{"formula": "cesium zinc bismuth fluoride CsZnBiF₆", "sg": "#149", "case": "-1.5% (10-10) biaxial strain, out-of-plane dimension fixed", "xc": "MACE-MPA-0 (machine-learned potential)", "energy relative to the unstrained cell [meV/atom]": 1.682, "mean in-plane stress, positive in tension [GPa]": -0.822}
{"formula": "Hf2ZrC2N", "sg": "I4mm", "xc": "EV93", "resistivity times mean free path, ρλ (along c) [10⁻¹⁶ Ω m²]": 14.52}
{"formula": "zirconium niobium nitride ZrNbN₂", "sg": "#12", "xc": "DFT-HSE06", "calculated band gap [eV]": 0.00}
{"formula": "CsCl-type cobalt monosilicide", "sg": "#221", "case": "uniaxial strain ε = +1% along [001]", "xc": "HSE12s", "net moment [μB per atom]": 0.47}
{"formula": "Rb₆Cl₂IBr₃", "sg": "#5", "xc": "DFT-PBEsol", "longitudinal speed of sound in a polycrystal [km/s]": 2.643, "transverse speed of sound in a polycrystal [km/s]": 1.451, "elastic Debye temperature [K]": 141.1}
{"formula": "BiSbOS2", "sg": "P4/nmm", "case": "-3% biaxial strain in the (001) plane", "xc": "SevenNet-l3i5+D3(BJ) (machine-learned potential)", "energy relative to the unstrained cell [meV/atom]": 21.46, "mean in-plane stress, positive in tension [GPa]": -5.826}
{"formula": "Ga₃In₄P₂As₅", "sg": "#160", "xc": "DFT-PBEsol", "shear modulus (Hill average) [GPa]": 32.25, "Young's modulus (Hill average) [GPa]": 82.51, "elastic constant C11 [GPa]": 107.8, "elastic constant C12 [GPa]": 39.81, "elastic constant C13 [GPa]": 35.05, "elastic constant C33 [GPa]": 126.0}
{"formula": "Co-Ag-Cu compound CoAg₂Cu", "sg": "#123", "xc": "EAM (force field)", "lowest optical phonon at the zone centre (negative if imaginary) [cm⁻¹]": 92.29}
{"formula": "AlPOTe₃", "sg": "#1", "xc": "DFT-PBEsol", "volume [Å³ per atom]": 28.1}
{"formula": "AlW2C2", "sg": "Immm", "xc": "DFT-HSE06", "energy of formation [eV per atom]": 0.16}
{"formula": "Nb2Se3Te", "sg": "P-6m2", "xc": "r²SCAN+D3(BJ)", "energy of formation [eV per atom]": -0.85}
{"formula": "scandium indium aluminum nitride Sc₂In₂Al₃N₇", "sg": "#160", "xc": "DFT-r2SCAN", "remark": "doubtful", "lattice thermal conductivity along the c axis at 300 K [W/(m K)]": 6.551}
{"formula": "Zr₄Si₂CN", "sg": "#164", "case": "-2.25% (0001) biaxial strain, out-of-plane dimension fixed", "xc": "DFT-r2SCAN", "mean distance to the nearest neighbour [Å]": 2.394, "shortest distance from Zr to its first shell of neighbours [Å]": 2.256, "longest distance from Zr to its first shell of neighbours [Å]": 2.271}
{"formula": "Mo-Pt-Rh compound Mo₆PtRh", "sg": "#200", "xc": "DFT-HSE06", "energy of formation [eV per atom]": -0.01}
{"formula": "hafnium tantalum palladium antimonide Hf₃TaPd₂Sb₆", "sg": "#42", "xc": "DFT-HSE06", "volume [Å³ per atom]": 21.5}
{"formula": "Pb₅S₂Se₃", "sg": "#139", "xc": "BEEF-vdW", "energy of formation [eV per atom]": -0.61}
{"formula": "TeSe₂", "sg": "#166", "xc": "r²SCAN+D3(BJ)", "lowest optical phonon at the zone centre (negative if imaginary) [cm⁻¹]": 75.54}
{"formula": "Cd2SSe", "sg": "Pmn21", "xc": "PET-OMat-S (machine-learned potential)", "volume [Å³ per atom]": 28.0}
{"formula": "antiperovskite InTi₃N", "case": "uniaxial strain ε = +4.5% along [001]", "xc": "DFT-r2SCAN", "remark": "without LO-TO splitting", "top optical phonon [cm⁻¹]": 614}
{"formula": "Ga₃CuAs₂Te₂", "sg": "#115", "case": "+1% (110) biaxial strain", "xc": "DFT-r2SCAN", "lattice constant a [Å]": 4.120, "lattice constant c [Å]": 11.88, "density [g/cm³]": 5.580, "mean distance to the nearest neighbour [Å]": 2.510, "shortest distance from Cu to its first shell of neighbours [Å]": 2.550, "longest distance from Cu to its first shell of neighbours [Å]": 2.550}
{"formula": "MgNaTeI", "sg": "#156", "xc": "mBEEF", "volume [Å³ per atom]": 33.6}
{"formula": "La₂Cd₂Sb₂N", "sg": "#139", "case": "lattice parameters set to Mg₂La₂Sb₂N values", "xc": "DFT-PBEsol", "density of states within about 0.2 eV of the Fermi level [states/eV per atom]": 0.384}
{"formula": "VMn2", "sg": "C2/m", "case": "on the lattice of VMo2", "xc": "r²SCAN+rVV10", "remark": "doubtful", "density of states within about 0.2 eV of the Fermi level [states/eV per atom]": 0.634, "spin polarisation near the Fermi level [%]": -30.91, "largest spin moment on one atom [μB]": 3.576}
{"formula": "barium scandium gold oxide Ba₂ScAuO₆", "sg": "#225", "xc": "MACE-MPA-0 (machine-learned potential)", "longitudinal speed of sound in a polycrystal [km/s]": 5.644, "transverse speed of sound in a polycrystal [km/s]": 3.130, "elastic Debye temperature [K]": 428.4}
{"formula": "Nb-Ru-Mo compound Nb₂RuMo", "sg": "#47", "xc": "DFT-HSE06", "calculated band gap [eV]": 0.00}
{"formula": "palladium silver oxide PdAgO₂", "sg": "#47", "case": "-2% (001) biaxial strain", "xc": "MACE-MPA-0 (machine-learned potential)", "energy relative to the unstrained cell [meV/atom]": 4.489, "mean in-plane stress, positive in tension [GPa]": -2.462}
{"formula": "bismuth oxide Bi₄O₇", "sg": "#2", "xc": "r²SCAN+D3(BJ)-ATM", "lowest optical phonon at the zone centre (negative if imaginary) [cm⁻¹]": 53.64, "mean electronic relative permittivity": 6.120, "long-wavelength refractive index (mean over directions)": 2.474}
{"formula": "Ba₅Sb₄O₁₅", "sg": "#164", "xc": "DFT-r2SCAN", "calculated smallest direct gap [eV]": 0.289}
{"formula": "CdPb₂TeO₆", "sg": "#225", "xc": "DFT (LDA)", "remark": "doubtful: it includes the strain energy of another functional's geometry", "energy of formation [eV per atom]": -1.34}
{"formula": "Sc-Bi compound Sc₃Bi₂", "sg": "#166", "xc": "r²SCAN+rVV10", "density of states within about 0.2 eV of the Fermi level [states/eV per atom]": 1.012}
{"formula": "Cd-Ir compound CdIr₃", "sg": "#44", "xc": "mBEEF", "density of states within about 0.4 eV of the Fermi level [states/eV per atom]": 0.684}
{"formula": "Zr-Ti-Au compound Zr₂TiAu", "sg": "#123", "case": "+1.6% (100) biaxial strain", "xc": "EAM (force field)", "volume [Å³ per atom]": 21.2}